DFT results

InGaZnO4 in the amorphous state, O atom (bonded to 2 Ga and 1 Zn; 2.68 Å from the defect) at an O vacancy (charge +2; the missing O was bonded to 2 Ga and 1 Zn; nearest metals Ga at 1.6 Å, Zn at 1.9 Å, Zn at 2.5 Å, Ga at 2.8 Å and Zn at 3.1 Å); r2SCAN meta-GGA (remark: such values missed their lab check; a learned potential made the glass; includes a lasting rearrangement of the glass); quadrupole coupling C_Q of ¹⁷O 4.68 MHz; field-gradient asymmetry η 0.45